The (0001) surface of Hf3Sb [P63/mmc] (7.7 Å film) was studied in PBE, where its average distance from each atom to its closest neighbor equals 3.054 Å, its geometric slab thickness excluding atomic radii equals 5.562 Å and its smallest interatomic separation equals 3.034 Å. ordered Sc0.5Al0.25In0.25N(010) surface [No. 8] (d_slab = 7.8 Å) was studied in PBEsol, where its average distance from each atom to its closest neighbor equals 2.049 Å, its geometric slab thickness excluding atomic radii equals 6.416 Å and its smallest interatomic separation equals 1.859 Å. Within PBEsol, a (001) surface slab of SnSrP (thickness t ≈ 9 Å (ordered-cell indices), Pb substitution at the outermost Sn sites) is found to have an average distance from each atom to its closest neighbor of 2.686 Å, a vertical distance between the top and bottom atoms of 8.094 Å and a nearest-neighbour separation between a substitutional atom and the host film of 2.523 Å. NiTiZrSi3(010) surface [No. 38] (d_slab = 5.6 Å) was studied in PBEsol, where its average distance from each atom to its closest neighbor equals 2.508 Å, its geometric slab thickness excluding atomic radii equals 3.954 Å and its smallest interatomic separation equals 2.356 Å. A sheet of 2H-MoTe2 [P63/mmc] (2 layers) was studied in r2SCAN+rVV10, where its average distance from each atom to its closest neighbor equals 2.723 Å, its vertical distance between the top and bottom atoms equals 10.72 Å and its average interlayer spacing equals 7.129 Å. InScYN3(010) surface [No. 44] (d_slab = 9.5 Å) was studied in PBE, where its average distance from each atom to its closest neighbor equals 2.279 Å, its geometric slab thickness excluding atomic radii equals 7.135 Å and its smallest interatomic separation equals 2.198 Å. Within LDA, ordered Mg2Si0.5Ge0.5(101) surface [No. 123] (d_slab = 10.9 Å) is found to have an average distance from each atom to its closest neighbor of 2.683 Å, a geometric slab thickness excluding atomic radii of 8.718 Å and a smallest interatomic separation of 2.648 Å. The (010) surface of GaAlAs2 [Cm] (10.1 Å film) was studied in PBEsol, where its average distance from each atom to its closest neighbor equals 2.447 Å, its geometric slab thickness excluding atomic radii equals 8.532 Å and its smallest interatomic separation equals 2.425 Å. Within PBEsol, ordered Cd0.5Zn0.5S0.5Se0.5(11-20) surface [No. 156] (d_slab = 8.1 Å) is found to have an average distance from each atom to its closest neighbor of 2.363 Å, a geometric slab thickness excluding atomic radii of 6.507 Å and a smallest interatomic separation of 2.241 Å. Si2CGe(11-20) surface [No. 160] (d_slab = 10.0 Å) was studied in LDA, where its average distance from each atom to its closest neighbor equals 2.005 Å, its geometric slab thickness excluding atomic radii equals 10.12 Å and its smallest interatomic separation equals 1.820 Å. Within PBE, Ga5AlP6(010) surface [No. 8] (d_slab = 11.7 Å) is found to have an average distance from each atom to its closest neighbor of 2.361 Å, a geometric slab thickness excluding atomic radii of 10.14 Å and a smallest interatomic separation of 2.341 Å. AlIn2Sb2As(11-20) surface [No. 156] (d_slab = 8.9 Å) was studied in PBEsol, where its average distance from each atom to its closest neighbor equals 2.629 Å, its geometric slab thickness excluding atomic radii equals 7.638 Å and its smallest interatomic separation equals 2.426 Å. Within PBEsol, HgCaF4(010) surface [No. 65] (d_slab = 11.1 Å) is found to have an average distance from each atom to its closest neighbor of 2.223 Å, a geometric slab thickness excluding atomic radii of 10.12 Å and a smallest interatomic separation of 2.188 Å. Within PBEsol, a (001) surface slab of AlAu (approx. thickness 12 Å, Ge instead of the outermost Al) is found to have an average distance from each atom to its closest neighbor of 2.575 Å, a vertical distance between the top and bottom atoms of 11.47 Å and a nearest-neighbour separation between a substitutional atom and the host film of 2.637 Å. Within PBEsol, the (11-20) surface of rhombohedral LaAlO3 [R-3c] (10.7 Å film) is found to have an average distance from each atom to its closest neighbor of 1.968 Å, a geometric slab thickness excluding atomic radii of 10.01 Å and a smallest interatomic separation of 1.812 Å. ordered Ga0.75Al0.25As0.75Sb0.25(11-20) surface [No. 156] (d_slab = 6.2 Å) was studied in PBE, where its average distance from each atom to its closest neighbor equals 2.498 Å, its geometric slab thickness excluding atomic radii equals 4.938 Å and its smallest interatomic separation equals 2.447 Å. Within PBEsol, WZrHf2C4(010) surface [No. 12] (d_slab = 8.0 Å) is found to have an average distance from each atom to its closest neighbor of 2.143 Å, a geometric slab thickness excluding atomic radii of 6.520 Å and a smallest interatomic separation of 2.022 Å. Al2NiCo(110) surface [No. 123] (d_slab = 4.0 Å) was studied in PBEsol, where its average distance from each atom to its closest neighbor equals 2.455 Å, its geometric slab thickness excluding atomic radii equals 2.173 Å and its smallest interatomic separation equals 2.452 Å. Within r2SCAN, the (001) surface of SC16 GaAs [Pa-3] (7.1 Å film) is found to have an average distance from each atom to its closest neighbor of 2.424 Å, a geometric slab thickness excluding atomic radii of 6.246 Å and a smallest interatomic separation of 2.407 Å. The (001) surface of S [Pm-3m] (10.2 Å film) was studied in PBEsol (remark: doubtful: the cells may differ in a second way, such as a distortion that only some of them made, so their differences needn't come from the stated change), where its average distance from each atom to its closest neighbor equals 2.394 Å, its geometric slab thickness excluding atomic radii equals 7.552 Å and its smallest interatomic separation equals 2.250 Å. Within PBEsol, CdSiAs2(11-20) surface [No. 160] (d_slab = 8.2 Å) is found to have an average distance from each atom to its closest neighbor of 2.388 Å, a geometric slab thickness excluding atomic radii of 7.472 Å and a smallest interatomic separation of 2.266 Å. Within LDA, InSb(010) surface [No. 59] (d_slab = 8.8 Å) is found to have an average distance from each atom to its closest neighbor of 2.971 Å, a geometric slab thickness excluding atomic radii of 5.994 Å and a smallest interatomic separation of 2.933 Å. Within PBE, alpha-cristobalite GeO2 (remark: doubtful) is found to have an average distance from each atom to its closest neighbor of 1.765 Å and an average distance between Ge and its 4 nearest neighbours of 1.767 Å. Within PBEsol, Mo2Nb(100) surface [No. 69] (d_slab = 7.9 Å) is found to have an average distance from each atom to its closest neighbor of 2.558 Å, a geometric slab thickness excluding atomic radii of 6.252 Å and a smallest interatomic separation of 2.428 Å. Within PBEsol, a (110) surface slab of InAs (approx. thickness 9 Å, P instead of the outermost As) is found to have an average distance from each atom to its closest neighbor of 2.563 Å, a vertical distance between the top and bottom atoms of 6.734 Å and a nearest-neighbour separation between a substitutional atom and the host film of 2.547 Å. The (110) surface of CoNiIn2 [P4/mmm] (6.6 Å film) was studied in PBEsol, where its average distance from each atom to its closest neighbor equals 2.621 Å, its geometric slab thickness excluding atomic radii equals 4.718 Å and its smallest interatomic separation equals 2.553 Å. monoclinic PdBi2(001) surface (d_slab = 11.2 Å) was studied in PBE, where its average distance from each atom to its closest neighbor equals 2.837 Å, its geometric slab thickness excluding atomic radii equals 8.892 Å and its smallest interatomic separation equals 2.806 Å. ordered CdS0.5Se0.5(11-20) surface [No. 160] (d_slab = 4.2 Å) was studied in PBEsol, where its average distance from each atom to its closest neighbor equals 2.484 Å, its geometric slab thickness excluding atomic radii equals 2.717 Å and its smallest interatomic separation equals 2.450 Å. The (110) surface of Fe3C2 [I4/mmm] (8.0 Å film) was studied in PBE, where its average distance from each atom to its closest neighbor equals 1.875 Å, its geometric slab thickness excluding atomic radii equals 6.160 Å and its smallest interatomic separation equals 1.817 Å. The (010) surface of PdNiGe2 [P21/m] (3.6 Å film) was studied in PBE, where its average distance from each atom to its closest neighbor equals 2.379 Å, its geometric slab thickness excluding atomic radii equals 2.971 Å and its smallest interatomic separation equals 2.326 Å. Within rev-vdW-DF2, a nanosheet of PbGeCTe [No. 156] (thickness of 2 layers) is found to have an average distance from each atom to its closest neighbor of 2.289 Å, a vertical distance between the top and bottom atoms of 14.85 Å and an average interlayer spacing of 9.131 Å. Au3Pd(100) surface [No. 12] (d_slab = 14.1 Å) was studied in PBE, where its average distance from each atom to its closest neighbor equals 2.860 Å, its geometric slab thickness excluding atomic radii equals 11.87 Å and its smallest interatomic separation equals 2.832 Å.